[Hf(C6H5O2)(OH)(H2O)5]²⁺ dissolved in water, dodecahedral, singlet, ligand bound by 1 phenolic O and 1 phenolic OH, protonated at coordinated phenolic O; ligand, in any protonation state: catecholate; ωB97M-V/SMD//B3LYP-D4 with no outer waters; Wiberg bond order from Hf to the ligand's phenolic O: 0.68; Wiberg bond order from Hf to the ligand's phenolic OH: 0.32; WBO(Hf–OH): 0.86; lowest Hf–O(H2O) WBI: 0.30; WBI_max(Hf–OH₂): 0.36
gas-phase dissociative electron attachment e⁻ + RuCpCl(CO) → RuCpCl⁻ + CO; B2GP-PLYP-D3(BJ)//ωB97X-D3(BJ) (remark: not checked against measurements; a ground state's spin is unsure); thermochemical reaction threshold ΔE(0 K): 0.90 eV
one adsorbed Rh atom at an A-type step (square microfacet) of Rh(111) with an alternating Rh–In step edge; transition-state theory on RPBE with PBEsol's prefactor (remark: the same calculation in r2SCAN+rVV10 missed its lab check on barriers; the added element's arrangement is assumed); hopping rate per path along the step edge, at its foot, at 25 °C: 44 s⁻¹; hopping rate per path along the step edge, at its foot, at 100 °C: 7000 s⁻¹; hopping rate per path along the step edge, at its foot, at 250 °C: 2.3e+06 s⁻¹; hopping rate per path along the step edge, at its foot, at 400 °C: 5.6e+07 s⁻¹
anatase TiO2, Br(O); G0W0 from r²SCAN + r²SCAN relaxation energies (remark: the host's gap is unsure; not converged with the cell's size; not checked against measurements); E(+3/+5) - E_VBM: 0.90 eV
MoOCl4* on Si-terminated tetragonal MoSi2(112) with O* preadsorbed at 12.1 nm⁻², 1.24 nm² surface supercell; optB88-vdW//rev-vdW-DF2 (remark: the same calculation in rev-vdW-DF2 missed its lab check on clean surfaces; the surface itself rearranges; an adsorbed state may be short-lived; it may split as it lands; the layer has a lower arrangement that the search missed; may include a further rebuilding of the surface; it binds differently on the clean surface); change in E_ads with respect to the pristine surface (positive = less strongly bound): 0.83 eV
c-Si, (Bi(Si)–Ge(Si)) defect complex, charge +1, atom: Si with 3 Si at 2.34 Å and 1 Bi at 2.62 Å, 2.6 Å from the defect; HSE06 ΔSCF on r²SCAN geometries (remark: such values missed their lab check; one k-point can split like atoms by about 0.3 eV; the frozen core may make Si's shifts 10 to 20% too large); ΔEB(Si 2p) relative to the perfect crystal: 0.51 eV
CH3 adsorbed on the clean Ir(111) surface, adsorbed without dissociation, 0.98/nm²; r²SCAN+rVV10; net QTAIM charge of the adsorbate: -0.11 e; change in surface work function due to the adsorbate: -0.20 eV; absolute value of the Hirshfeld magnetic moment on the adsorbate: 0.00 Bohr magnetons
hydroxylated α-Al2O3(0001), with 15.3 bridging OH per nm², Ti atom (bonded to 4 Cl, and to 3 O of the surface) of intact adsorbed TiCl4, coverage 0.73 per nm²; r²SCAN on r²SCAN+rVV10 geometries; ground-state partial charge on Ti from Bader analysis: 2.14 e
Ru(0001) slab with an ordered (2×2) overlayer of O adatoms in threefold hcp positions (¼ monolayer), C atom (in C2H6N; bonded to 3 H and N; C-N 1.46 Å) of the adsorbed product of the step Ti(NMe2)4 → Ti(NMe2)3* + NMe2*, 0.99 nm⁻² coverage; r²SCAN ΔSCF on r²SCAN+rVV10 geometries (remark: its lab check passed, but had no case like this; the product may have lower forms); C 1s BE (vs. EF, one-point calibration to experiment): 285.51 eV
Li-P co-doped wurtzite AlN with 16.7% Li and 16.7% P on the cation sites, σ = 0, single SQS configuration, Al32Li8P8N48; HSE (remark: not checked against measurements); a: 3.094 angstrom; unit-cell dimension along the c axis: 4.917 angstrom
α-cristobalite SiO2 (101) with silanol number αOH = 4.9 nm⁻² (single silanols), Hf atom (in C2H7HfO3Zn; bonded to 3 O, and to 2 O of the surface) of the adsorbed product of the step Hf-O-H* + ZnEt2 → Hf-O-ZnEt* + C2H6 (earlier: HfCl4 binds at O-H and loses Cl as HCl, then H2O replaces the grafted group's Cl with OH, releasing HCl (three times)), 0.61 nm⁻² coverage; HSE06 ΔSCF on r²SCAN+rVV10 geometries (remark: not checked against measurements; the product may have lower forms; less sure for a transition metal in a compound); Hf 4f7/2 CLS relative to Hf coordinated to 4 Cl in an isolated HfCl4 molecule: -1.65 eV
bare (0001) face of cobalt, MoCl5 adsorbed on a full inhibitor layer of aniline (bound by aniline → C6H6N* + ½ H2; 2.0 per nm²), 1.47 nm² surface unit cell; transition-state theory on rev-vdW-DF2//r²SCAN+rVV10 (remark: not checked against measurements; the inhibitors move aside, over an unknown barrier; with estimated vibrations); Arrhenius activation energy of molecular desorption at 400 °C: 2.85 eV; log10 k_des (k_des in s⁻¹) for desorption of the intact molecule at 250 °C: -9.6; log10 k_des (k_des in s⁻¹) for desorption of the intact molecule at 400 °C: -3.4; log10 k_des (k_des in s⁻¹) for desorption of the intact molecule at 550 °C: 0.5
non-crystalline Ga-Zn oxide of metal composition Ga:Zn = 5:1, Ga atom (bonded to 4 O; 3.31 Å from the defect) at interstitial H (charge -1; as H on metal; nearest metals Ga at 1.6 Å, Ga at 2.5 Å, Ga at 2.8 Å, Ga at 3.0 Å and Ga at 3.3 Å); r²SCAN (remark: such values missed their lab check; a learned potential made the glass; usually not the lowest form at this charge; the sign means little, as η is near 1); ⁷¹Ga quadrupole coupling C_Q (eQV_zz/h): -7.1 MHz; EFG tensor asymmetry: 0.90
Ta (space group Im-3m), C hopping between interstitial positions, path: the lowest for long-range travel; GGA-PBEsol; diffusion barrier: 1.61 eV
bare tetragonal W2N(001), of the β-Mo2N type, reaction RuO4 → RuO3* + O*, supercell area 1.46 nm², p_gas = 10 Pa; transition-state theory on rev-vdW-DF2//r²SCAN+rVV10 (remark: this method missed its lab check on sticking probabilities; a higher saddle may lie on the way; its electronic state is in doubt; other bonds change too; the saddle may be that of another motion; the slab has a lower form); activation energy for reaction out of the adsorbed state from the Arrhenius equation at 250 °C: 1.03 eV; log k (base 10, k in s⁻¹) for the surface reaction from the adsorbed state at 250 °C: 3.7; log10(forward TOF / s⁻¹) at 250 °C, without the back reaction: 3.6
Ru-doped Σ19 (116)[1-10] symmetric tilt grain boundary in bcc Mo, solute at the Mo site with the most free volume, 1 atom per 0.61 nm²; r²SCAN (remark: this method missed its lab check); solute segregation energy, referenced to a substitutional site in bulk Mo (negative values favour segregation): -0.43 eV